Relaxed structures from a DFT study of SiH2I2 adsorbed on chlorinated rutile TiO2(110), with 2.6 terminal Cl and 2.6 bridging Cl per nm²

They can include metastable forms and reference structures, such as a clean host or a free molecule. Learned potentials proposed many of the starting structures, and made any amorphous part.

A slab (Cl6H14I2O75SiTi36), relaxed in r2SCAN+rVV10 with the first 54 atoms held:
134
Lattice="10.9719 0 0 3.3121 10.4601 0 0 0 32" pbc="T T F"
H 0.694 0.504 5
H 3.074 2.247 5
H 5.455 3.991 5
H 7.835 5.734 5
H 10.216 7.477 5
H 12.597 9.221 5
H 6.2 1.511 5.433
O 2.484 1.582 5.391
O 4.865 3.325 5.391
H 8.581 3.255 5.433
H 10.962 4.998 5.433
O 7.245 5.068 5.391
H 2.371 6.741 5.433
O 9.626 6.812 5.391
H 4.751 8.485 5.433
O 12.007 8.555 5.391
H 7.132 10.228 5.433
O 3.415 10.299 5.391
O 6.676 0.872 6.001
O 9.057 2.615 6.001
O 11.438 4.358 6.001
O 2.846 6.102 6.001
O 5.227 7.845 6.001
O 7.608 9.588 6.001
Ti 0 0 7.27
Ti 5.486 0 7.27
O 9.032 0.152 7.27
O 4.321 1.591 7.27
Ti 2.381 1.743 7.27
Ti 7.867 1.743 7.27
O 11.413 1.895 7.27
O 6.701 3.335 7.27
Ti 4.761 3.487 7.27
Ti 10.247 3.487 7.27
O 2.821 3.639 7.27
O 9.082 5.078 7.27
Ti 1.656 5.23 7.27
Ti 7.142 5.23 7.27
O 5.202 5.382 7.27
O 11.463 6.821 7.27
Ti 4.037 6.973 7.27
Ti 9.523 6.973 7.27
O 7.583 7.125 7.27
O 2.871 8.565 7.27
Ti 6.417 8.717 7.27
Ti 11.903 8.717 7.27
O 9.963 8.869 7.27
O 5.252 10.308 7.27
O 6.676 0.872 8.538
O 9.057 2.615 8.538
O 11.438 4.358 8.538
O 2.846 6.102 8.538
O 5.227 7.845 8.538
O 7.608 9.588 8.538
O 2.412 1.741 9.302
O 4.762 3.454 9.291
O 7.166 5.219 9.272
O 9.554 6.974 9.289
O 11.912 8.705 9.287
O 3.339 10.457 9.274
Ti 5.908 4.308 10.441
Ti 13.109 9.575 10.386
O 8.628 0.709 10.53
Ti 1.287 0.92 10.496
O 10.999 2.452 10.534
Ti 9.072 2.62 10.548
O 7.138 2.751 10.544
O 2.418 4.202 10.539
O 9.505 4.489 10.542
O 4.801 5.946 10.523
Ti 8.365 6.12 10.47
O 11.894 6.247 10.534
O 7.182 7.687 10.529
O 3.298 7.992 10.532
O 9.566 9.437 10.544
Ti 7.612 9.589 10.528
O 5.689 9.732 10.54
Ti 6.696 0.849 10.573
O 4.765 1.009 10.57
Ti 11.464 4.345 10.592
Ti 2.857 6.096 10.553
Ti 5.235 7.832 10.644
Ti 10.684 7.789 10.623
Ti 3.597 2.618 10.724
O 2.383 1.72 11.848
O 4.8 3.5 11.827
O 7.164 5.216 11.759
O 9.534 6.963 11.819
O 11.926 8.72 11.837
O 14.279 10.449 11.788
O 11.469 4.36 12.498
O 2.847 6.101 12.493
O 5.228 7.846 12.535
O 7.617 9.57 12.505
O 6.718 0.861 12.578
O 9.073 2.576 12.56
Ti 7.161 5.224 13.526
Ti 3.333 10.453 13.568
Ti 7.891 1.752 13.683
Ti 11.899 8.722 13.665
O 11.419 1.865 13.842
O 6.748 3.343 13.819
Ti 10.406 3.571 13.848
O 9.082 5.067 13.794
O 5.262 5.394 13.768
Ti 3.939 6.896 13.797
O 7.576 7.084 13.797
Ti 6.484 8.734 13.796
O 5.224 10.274 13.834
O 9.056 0.139 13.893
O 4.348 1.601 13.861
O 2.858 3.598 13.858
O 11.467 6.85 13.888
O 2.885 8.583 13.861
O 9.995 8.855 13.872
Ti 8.698 10.395 13.895
Ti 2.397 1.727 14.025
Ti 4.792 3.516 14.012
Ti 1.699 5.226 13.961
Ti 9.533 6.941 14.013
O 11.473 4.364 15.03
O 2.887 6.082 15.011
O 7.586 9.555 14.996
Cl 9.078 2.692 15.627
Cl 6.655 0.825 15.654
Cl 5.273 7.774 15.651
H 10.909 0.244 15.915
Cl 4.92 3.721 16.218
Cl 9.349 6.852 16.238
Cl 2.348 1.642 16.252
I 12.194 8.513 16.939
Si 14.039 10.105 17.264
H 4.265 9.395 17.726
I 10.15 1.337 18.892

A slab (Cl6H14I2O75SiTi36), relaxed in r2SCAN+rVV10 with the first 54 atoms held:
134
Lattice="10.9719 0 0 3.3121 10.4601 0 0 0 32" pbc="T T F"
H 0.694 0.504 5
H 3.074 2.247 5
H 5.455 3.991 5
H 7.835 5.734 5
H 10.216 7.477 5
H 12.597 9.221 5
H 6.2 1.511 5.433
O 2.484 1.582 5.391
O 4.865 3.325 5.391
H 8.581 3.255 5.433
H 10.962 4.998 5.433
O 7.245 5.068 5.391
H 2.371 6.741 5.433
O 9.626 6.812 5.391
H 4.751 8.485 5.433
O 12.007 8.555 5.391
H 7.132 10.228 5.433
O 3.415 10.299 5.391
O 6.676 0.872 6.001
O 9.057 2.615 6.001
O 11.438 4.358 6.001
O 2.846 6.102 6.001
O 5.227 7.845 6.001
O 7.608 9.588 6.001
Ti 0 0 7.27
Ti 5.486 0 7.27
O 9.032 0.152 7.27
O 4.321 1.591 7.27
Ti 2.381 1.743 7.27
Ti 7.867 1.743 7.27
O 11.413 1.895 7.27
O 6.701 3.335 7.27
Ti 4.761 3.487 7.27
Ti 10.247 3.487 7.27
O 2.821 3.639 7.27
O 9.082 5.078 7.27
Ti 1.656 5.23 7.27
Ti 7.142 5.23 7.27
O 5.202 5.382 7.27
O 11.463 6.821 7.27
Ti 4.037 6.973 7.27
Ti 9.523 6.973 7.27
O 7.583 7.125 7.27
O 2.871 8.565 7.27
Ti 6.417 8.717 7.27
Ti 11.903 8.717 7.27
O 9.963 8.869 7.27
O 5.252 10.308 7.27
O 6.676 0.872 8.538
O 9.057 2.615 8.538
O 11.438 4.358 8.538
O 2.846 6.102 8.538
O 5.227 7.845 8.538
O 7.608 9.588 8.538
O 0.031 0.003 9.279
O 2.408 1.739 9.308
O 4.76 3.454 9.291
O 7.163 5.218 9.272
O 9.549 6.972 9.283
O 11.916 8.709 9.279
Ti 5.907 4.308 10.441
Ti 13.115 9.579 10.384
O 8.629 0.71 10.532
Ti 1.285 0.921 10.511
O 10.998 2.452 10.54
Ti 9.071 2.622 10.549
O 7.138 2.752 10.544
O 2.417 4.202 10.542
O 9.503 4.489 10.54
O 4.802 5.947 10.526
Ti 8.359 6.12 10.476
O 11.894 6.247 10.531
O 7.181 7.688 10.531
O 3.299 7.993 10.53
O 9.566 9.438 10.543
Ti 7.61 9.591 10.53
O 5.688 9.732 10.542
Ti 6.697 0.849 10.572
O 4.763 1.009 10.571
Ti 11.462 4.345 10.594
Ti 2.86 6.095 10.554
Ti 10.679 7.783 10.598
Ti 3.596 2.618 10.723
Ti 5.234 7.835 10.65
O 4.8 3.498 11.826
O 7.167 5.216 11.761
O 9.534 6.964 11.806
O 11.927 8.722 11.805
O 3.307 10.444 11.813
O 2.383 1.721 11.858
O 11.462 4.357 12.499
O 2.853 6.104 12.49
O 5.224 7.855 12.542
O 7.607 9.571 12.508
O 6.716 0.871 12.577
O 9.075 2.579 12.567
Ti 7.161 5.227 13.53
Ti 11.885 8.72 13.612
Ti 3.325 10.445 13.603
Ti 7.894 1.754 13.686
O 6.745 3.343 13.819
O 9.083 5.079 13.805
O 5.26 5.395 13.761
Ti 3.939 6.903 13.804
O 7.58 7.085 13.803
Ti 6.471 8.741 13.822
O 9.989 8.86 13.835
O 9.044 0.135 13.888
O 4.354 1.603 13.867
O 11.411 1.863 13.866
O 2.861 3.606 13.85
Ti 10.405 3.572 13.863
Ti 1.696 5.233 13.949
O 11.467 6.853 13.857
O 2.863 8.574 13.873
O 5.221 10.277 13.863
Ti 8.689 10.399 13.877
Ti 2.392 1.74 14.026
Ti 4.795 3.52 14.011
Ti 9.528 6.949 14.011
O 11.479 4.372 15.032
O 2.875 6.093 15.008
O 7.592 9.56 14.999
Cl 9.051 2.734 15.635
Cl 6.683 0.783 15.66
Cl 5.294 7.74 15.655
H 11.873 8.418 15.784
Cl 2.377 1.702 16.249
Cl 4.936 3.736 16.218
Cl 9.419 6.932 16.244
I 14.026 10.291 17.11
Si 12.199 8.671 17.215
H 11.038 9.262 17.898
I 12.864 6.597 18.251

A slab (Cl6H14I2O75SiTi36), relaxed in r2SCAN+rVV10 with the first 54 atoms held:
134
Lattice="10.9719 0 0 3.3121 10.4601 0 0 0 32" pbc="T T F"
H 0.694 0.504 5
H 3.074 2.247 5
H 5.455 3.991 5
H 7.835 5.734 5
H 10.216 7.477 5
H 12.597 9.221 5
H 6.2 1.511 5.433
O 2.484 1.582 5.391
O 4.865 3.325 5.391
H 8.581 3.255 5.433
H 10.962 4.998 5.433
O 7.245 5.068 5.391
H 2.371 6.741 5.433
O 9.626 6.812 5.391
H 4.751 8.485 5.433
O 12.007 8.555 5.391
H 7.132 10.228 5.433
O 3.415 10.299 5.391
O 6.676 0.872 6.001
O 9.057 2.615 6.001
O 11.438 4.358 6.001
O 2.846 6.102 6.001
O 5.227 7.845 6.001
O 7.608 9.588 6.001
Ti 0 0 7.27
Ti 5.486 0 7.27
O 9.032 0.152 7.27
O 4.321 1.591 7.27
Ti 2.381 1.743 7.27
Ti 7.867 1.743 7.27
O 11.413 1.895 7.27
O 6.701 3.335 7.27
Ti 4.761 3.487 7.27
Ti 10.247 3.487 7.27
O 2.821 3.639 7.27
O 9.082 5.078 7.27
Ti 1.656 5.23 7.27
Ti 7.142 5.23 7.27
O 5.202 5.382 7.27
O 11.463 6.821 7.27
Ti 4.037 6.973 7.27
Ti 9.523 6.973 7.27
O 7.583 7.125 7.27
O 2.871 8.565 7.27
Ti 6.417 8.717 7.27
Ti 11.903 8.717 7.27
O 9.963 8.869 7.27
O 5.252 10.308 7.27
O 6.676 0.872 8.538
O 9.057 2.615 8.538
O 11.438 4.358 8.538
O 2.846 6.102 8.538
O 5.227 7.845 8.538
O 7.608 9.588 8.538
O 0.03 0.003 9.28
O 2.406 1.738 9.309
O 4.759 3.454 9.29
O 7.164 5.218 9.271
O 9.549 6.973 9.281
O 11.918 8.709 9.28
Ti 5.906 4.308 10.44
Ti 13.115 9.581 10.387
O 8.629 0.711 10.531
Ti 1.283 0.918 10.513
O 10.998 2.452 10.541
Ti 9.071 2.623 10.549
O 7.138 2.752 10.542
O 2.417 4.202 10.541
O 9.504 4.49 10.539
O 4.802 5.947 10.525
Ti 8.36 6.119 10.474
O 11.895 6.247 10.529
O 7.18 7.687 10.532
O 3.299 7.992 10.531
O 9.565 9.437 10.541
Ti 7.61 9.59 10.53
O 5.687 9.731 10.541
Ti 6.697 0.849 10.57
O 4.763 1.008 10.569
Ti 11.465 4.344 10.594
Ti 2.859 6.097 10.553
Ti 5.234 7.835 10.65
Ti 10.68 7.784 10.595
Ti 3.595 2.616 10.719
O 4.799 3.498 11.822
O 7.165 5.218 11.757
O 9.539 6.962 11.805
O 11.926 8.722 11.806
O 3.309 10.44 11.818
O 2.383 1.721 11.858
O 11.466 4.36 12.499
O 2.851 6.104 12.494
O 5.219 7.857 12.544
O 7.605 9.571 12.506
O 6.715 0.87 12.573
O 9.076 2.579 12.563
Ti 7.16 5.228 13.525
Ti 11.878 8.726 13.613
Ti 3.324 10.446 13.612
Ti 7.891 1.755 13.682
O 6.747 3.346 13.809
O 2.861 3.608 13.849
O 9.082 5.072 13.788
O 5.258 5.395 13.753
Ti 3.935 6.904 13.803
O 7.586 7.085 13.8
Ti 6.473 8.741 13.82
O 9.981 8.858 13.83
O 9.043 0.14 13.882
O 4.352 1.604 13.856
O 11.413 1.862 13.864
Ti 10.407 3.567 13.857
O 11.476 6.861 13.87
O 2.853 8.571 13.888
O 5.222 10.274 13.865
Ti 8.692 10.397 13.877
Ti 2.4 1.738 14.018
Ti 4.796 3.523 14.004
Ti 1.696 5.232 13.956
Ti 9.531 6.938 14.003
O 11.475 4.373 15.031
O 2.878 6.091 15.017
O 7.591 9.561 14.998
Cl 6.671 0.804 15.65
Cl 9.051 2.733 15.631
Cl 5.308 7.722 15.652
H 11.605 8.775 15.822
Cl 2.397 1.712 16.242
Cl 4.946 3.739 16.209
Cl 9.437 6.875 16.232
I 14.103 10.275 17.025
Si 12.291 8.641 17.14
H 12.819 7.275 17.299
I 10.754 9.214 18.914

A slab (Cl6H14I2O75SiTi36), relaxed in r2SCAN+rVV10 with the first 54 atoms held:
134
Lattice="10.9719 0 0 3.3121 10.4601 0 0 0 32" pbc="T T F"
H 0.694 0.504 5
H 3.074 2.247 5
H 5.455 3.991 5
H 7.835 5.734 5
H 10.216 7.477 5
H 12.597 9.221 5
H 6.2 1.511 5.433
O 2.484 1.582 5.391
O 4.865 3.325 5.391
H 8.581 3.255 5.433
H 10.962 4.998 5.433
O 7.245 5.068 5.391
H 2.371 6.741 5.433
O 9.626 6.812 5.391
H 4.751 8.485 5.433
O 12.007 8.555 5.391
H 7.132 10.228 5.433
O 3.415 10.299 5.391
O 6.676 0.872 6.001
O 9.057 2.615 6.001
O 11.438 4.358 6.001
O 2.846 6.102 6.001
O 5.227 7.845 6.001
O 7.608 9.588 6.001
Ti 0 0 7.27
Ti 5.486 0 7.27
O 9.032 0.152 7.27
O 4.321 1.591 7.27
Ti 2.381 1.743 7.27
Ti 7.867 1.743 7.27
O 11.413 1.895 7.27
O 6.701 3.335 7.27
Ti 4.761 3.487 7.27
Ti 10.247 3.487 7.27
O 2.821 3.639 7.27
O 9.082 5.078 7.27
Ti 1.656 5.23 7.27
Ti 7.142 5.23 7.27
O 5.202 5.382 7.27
O 11.463 6.821 7.27
Ti 4.037 6.973 7.27
Ti 9.523 6.973 7.27
O 7.583 7.125 7.27
O 2.871 8.565 7.27
Ti 6.417 8.717 7.27
Ti 11.903 8.717 7.27
O 9.963 8.869 7.27
O 5.252 10.308 7.27
O 6.676 0.872 8.538
O 9.057 2.615 8.538
O 11.438 4.358 8.538
O 2.846 6.102 8.538
O 5.227 7.845 8.538
O 7.608 9.588 8.538
O 2.413 1.74 9.301
O 4.762 3.454 9.29
O 7.166 5.218 9.271
O 9.554 6.975 9.289
O 11.912 8.704 9.287
O 3.338 10.457 9.274
Ti 5.909 4.307 10.441
Ti 13.111 9.572 10.388
O 8.628 0.709 10.53
Ti 1.286 0.922 10.495
O 10.999 2.452 10.534
O 7.138 2.75 10.544
O 2.418 4.202 10.538
O 9.505 4.489 10.542
O 4.802 5.946 10.523
Ti 8.364 6.123 10.469
O 11.895 6.247 10.534
O 7.183 7.687 10.529
O 3.298 7.992 10.532
O 9.567 9.437 10.544
Ti 7.611 9.591 10.53
O 5.689 9.732 10.54
Ti 6.699 0.846 10.57
O 4.766 1.009 10.571
Ti 9.071 2.621 10.55
Ti 11.463 4.346 10.589
Ti 2.859 6.093 10.554
Ti 5.235 7.833 10.644
Ti 10.686 7.789 10.624
Ti 3.598 2.617 10.723
O 2.382 1.722 11.847
O 4.802 3.498 11.826
O 7.165 5.215 11.758
O 9.534 6.963 11.819
O 11.924 8.723 11.838
O 3.308 10.447 11.789
O 11.47 4.359 12.496
O 2.848 6.1 12.491
O 5.229 7.847 12.534
O 7.617 9.57 12.506
O 6.723 0.859 12.581
O 9.072 2.573 12.563
Ti 7.162 5.222 13.525
Ti 3.335 10.45 13.569
Ti 7.89 1.749 13.687
Ti 11.899 8.72 13.669
O 11.415 1.861 13.84
O 6.751 3.342 13.822
O 2.862 3.603 13.849
Ti 10.407 3.572 13.845
O 9.082 5.064 13.792
O 5.262 5.392 13.764
Ti 3.941 6.896 13.797
O 7.576 7.083 13.795
Ti 6.479 8.735 13.802
O 5.229 10.277 13.834
O 9.063 0.139 13.908
O 4.346 1.6 13.863
O 11.467 6.851 13.887
O 2.883 8.577 13.852
O 9.993 8.855 13.873
Ti 8.695 10.393 13.894
Ti 2.394 1.735 14.021
Ti 4.793 3.516 14.012
Ti 1.699 5.228 13.958
Ti 9.529 6.942 14.01
O 11.476 4.363 15.027
O 2.887 6.082 15.01
O 7.586 9.555 14.998
Cl 9.085 2.692 15.639
Cl 5.273 7.77 15.647
Cl 6.651 0.829 15.655
H 3.584 10.306 15.909
Cl 2.324 1.688 16.247
Cl 4.919 3.727 16.218
Cl 9.34 6.844 16.236
I 12.154 8.522 16.924
Si 13.939 10.177 17.255
H 10.029 0.983 17.701
I 4.57 9.437 18.904

A slab (Cl6H14I2O75SiTi36), relaxed in r2SCAN+rVV10 with the first 54 atoms held:
134
Lattice="10.9719 0 0 3.3121 10.4601 0 0 0 32" pbc="T T F"
H 0.694 0.504 5
H 3.074 2.247 5
H 5.455 3.991 5
H 7.835 5.734 5
H 10.216 7.477 5
H 12.597 9.221 5
H 6.2 1.511 5.433
O 2.484 1.582 5.391
O 4.865 3.325 5.391
H 8.581 3.255 5.433
H 10.962 4.998 5.433
O 7.245 5.068 5.391
H 2.371 6.741 5.433
O 9.626 6.812 5.391
H 4.751 8.485 5.433
O 12.007 8.555 5.391
H 7.132 10.228 5.433
O 3.415 10.299 5.391
O 6.676 0.872 6.001
O 9.057 2.615 6.001
O 11.438 4.358 6.001
O 2.846 6.102 6.001
O 5.227 7.845 6.001
O 7.608 9.588 6.001
Ti 0 0 7.27
Ti 5.486 0 7.27
O 9.032 0.152 7.27
O 4.321 1.591 7.27
Ti 2.381 1.743 7.27
Ti 7.867 1.743 7.27
O 11.413 1.895 7.27
O 6.701 3.335 7.27
Ti 4.761 3.487 7.27
Ti 10.247 3.487 7.27
O 2.821 3.639 7.27
O 9.082 5.078 7.27
Ti 1.656 5.23 7.27
Ti 7.142 5.23 7.27
O 5.202 5.382 7.27
O 11.463 6.821 7.27
Ti 4.037 6.973 7.27
Ti 9.523 6.973 7.27
O 7.583 7.125 7.27
O 2.871 8.565 7.27
Ti 6.417 8.717 7.27
Ti 11.903 8.717 7.27
O 9.963 8.869 7.27
O 5.252 10.308 7.27
O 6.676 0.872 8.538
O 9.057 2.615 8.538
O 11.438 4.358 8.538
O 2.846 6.102 8.538
O 5.227 7.845 8.538
O 7.608 9.588 8.538
O 0.037 0.013 9.299
O 2.423 1.747 9.335
O 4.755 3.453 9.332
O 7.144 5.212 9.301
O 9.538 6.973 9.305
O 11.907 8.709 9.303
Ti 8.32 6.074 10.433
Ti 13.139 9.601 10.408
Ti 1.292 0.927 10.505
Ti 6.688 0.862 10.49
Ti 9.077 2.614 10.509
Ti 5.885 4.287 10.504
Ti 11.457 4.357 10.546
Ti 2.85 6.092 10.532
O 11.885 6.258 10.518
Ti 5.232 7.83 10.52
Ti 10.717 7.827 10.495
O 3.308 8.002 10.544
Ti 7.613 9.585 10.487
O 8.625 0.707 10.554
O 4.76 1.004 10.608
O 10.999 2.455 10.568
O 7.13 2.746 10.569
O 2.415 4.206 10.561
O 9.498 4.499 10.55
O 4.803 5.952 10.565
O 7.185 7.688 10.554
O 9.56 9.43 10.568
O 5.688 9.73 10.562
Ti 3.594 2.618 10.724
O 7.174 5.22 11.805
O 11.928 8.717 11.827
O 3.313 10.428 11.819
O 2.379 1.722 11.893
O 4.796 3.49 11.88
O 9.54 6.969 11.852
O 11.453 4.398 12.518
O 2.822 6.123 12.515
O 9.054 2.608 12.593
O 5.244 7.867 12.603
O 7.602 9.585 12.615
O 6.685 0.855 12.661
Ti 0.016 -0.001 13.586
Ti 7.155 5.227 13.57
Ti 11.901 8.74 13.604
Ti 7.912 1.79 13.726
Ti 9.525 6.981 13.675
Ti 5.435 0.006 13.822
O 11.39 1.865 13.799
Ti 10.397 3.596 13.822
O 5.249 5.399 13.814
Ti 3.898 6.888 13.805
O 7.572 7.097 13.838
Ti 6.384 8.703 13.754
O 9.059 0.143 13.914
O 4.315 1.569 13.945
O 6.737 3.354 13.875
O 2.855 3.613 13.868
O 9.074 5.101 13.871
O 11.451 6.883 13.939
O 2.849 8.591 13.92
O 9.99 8.876 13.869
O 5.237 10.284 13.891
Ti 2.365 1.768 13.969
Ti 4.774 3.54 14.041
Ti 12.631 5.252 13.983
O 11.457 4.369 15.044
O 2.868 6.091 15.04
O 7.712 9.437 15.231
Cl 6.676 0.85 15.662
Cl 9.121 2.652 15.659
Cl 5.214 7.828 15.667
Cl 2.061 1.739 16.239
Cl 4.86 3.71 16.255
Cl 9.277 7.022 16.348
Si 8.169 8.819 16.689
H 9.166 9.618 17.392
H 7.046 8.372 17.51
I 3.719 1.025 18.683
I 8.506 10.394 20.655

A slab (Cl6H14I2O75SiTi36, net moment 2 μB), relaxed in r2SCAN+rVV10 with the first 54 atoms held:
134
Lattice="10.9719 0 0 3.3121 10.4601 0 0 0 32" pbc="T T F"
H 0.694 0.504 5
H 3.074 2.247 5
H 5.455 3.991 5
H 7.835 5.734 5
H 10.216 7.477 5
H 12.597 9.221 5
H 6.2 1.511 5.433
O 2.484 1.582 5.391
O 4.865 3.325 5.391
H 8.581 3.255 5.433
H 10.962 4.998 5.433
O 7.245 5.068 5.391
H 2.371 6.741 5.433
O 9.626 6.812 5.391
H 4.751 8.485 5.433
O 12.007 8.555 5.391
H 7.132 10.228 5.433
O 3.415 10.299 5.391
O 6.676 0.872 6.001
O 9.057 2.615 6.001
O 11.438 4.358 6.001
O 2.846 6.102 6.001
O 5.227 7.845 6.001
O 7.608 9.588 6.001
Ti 0 0 7.27
Ti 5.486 0 7.27
O 9.032 0.152 7.27
O 4.321 1.591 7.27
Ti 2.381 1.743 7.27
Ti 7.867 1.743 7.27
O 11.413 1.895 7.27
O 6.701 3.335 7.27
Ti 4.761 3.487 7.27
Ti 10.247 3.487 7.27
O 2.821 3.639 7.27
O 9.082 5.078 7.27
Ti 1.656 5.23 7.27
Ti 7.142 5.23 7.27
O 5.202 5.382 7.27
O 11.463 6.821 7.27
Ti 4.037 6.973 7.27
Ti 9.523 6.973 7.27
O 7.583 7.125 7.27
O 2.871 8.565 7.27
Ti 6.417 8.717 7.27
Ti 11.903 8.717 7.27
O 9.963 8.869 7.27
O 5.252 10.308 7.27
O 6.676 0.872 8.538
O 9.057 2.615 8.538
O 11.438 4.358 8.538
O 2.846 6.102 8.538
O 5.227 7.845 8.538
O 7.608 9.588 8.538
O 0.034 0.014 9.297
O 2.421 1.747 9.333
O 4.756 3.456 9.33
O 7.144 5.215 9.298
O 9.535 6.976 9.303
O 11.906 8.714 9.301
Ti 8.32 6.072 10.432
Ti 13.14 9.601 10.409
Ti 1.291 0.93 10.507
Ti 6.685 0.861 10.479
Ti 9.07 2.611 10.505
Ti 5.882 4.29 10.506
Ti 11.455 4.355 10.548
O 9.498 4.505 10.547
Ti 2.854 6.094 10.533
O 11.882 6.262 10.523
Ti 5.238 7.838 10.516
Ti 10.72 7.824 10.495
O 3.302 8.006 10.54
Ti 7.618 9.585 10.476
O 8.63 0.708 10.562
O 4.758 1.008 10.605
O 11.003 2.454 10.567
O 7.129 2.751 10.572
O 2.417 4.205 10.567
O 4.803 5.95 10.564
O 7.183 7.684 10.562
O 9.562 9.427 10.569
O 5.683 9.733 10.565
Ti 3.594 2.619 10.724
O 7.174 5.219 11.805
O 11.927 8.717 11.827
O 3.314 10.428 11.82
O 2.381 1.722 11.893
O 4.795 3.489 11.88
O 9.542 6.97 11.852
O 11.45 4.399 12.519
O 2.822 6.128 12.516
O 9.052 2.614 12.596
O 5.239 7.87 12.605
O 7.6 9.59 12.614
O 6.682 0.859 12.66
Ti 0.016 0.001 13.587
Ti 7.155 5.227 13.57
Ti 11.899 8.743 13.604
Ti 7.908 1.79 13.724
Ti 9.525 6.983 13.674
Ti 5.433 0.009 13.822
O 11.39 1.867 13.8
Ti 10.396 3.596 13.823
O 5.248 5.402 13.815
Ti 3.898 6.893 13.806
O 7.571 7.1 13.837
Ti 6.387 8.706 13.752
O 9.058 0.146 13.914
O 6.735 3.358 13.879
O 2.854 3.616 13.868
O 9.073 5.105 13.872
O 11.449 6.886 13.94
O 2.845 8.595 13.922
O 9.988 8.879 13.871
O 5.235 10.288 13.894
O 4.314 1.573 13.951
Ti 2.365 1.769 13.972
Ti 4.772 3.544 14.046
Ti 12.63 5.255 13.984
O 11.457 4.372 15.044
O 2.866 6.093 15.04
O 7.711 9.439 15.232
Cl 6.676 0.854 15.663
Cl 9.122 2.656 15.66
Cl 5.213 7.83 15.668
Cl 2.06 1.744 16.241
Cl 4.857 3.718 16.259
Cl 9.271 7.022 16.348
Si 8.168 8.821 16.69
H 9.17 9.617 17.39
H 7.045 8.379 17.514
I 3.739 1.038 18.677
I 8.56 10.427 20.634
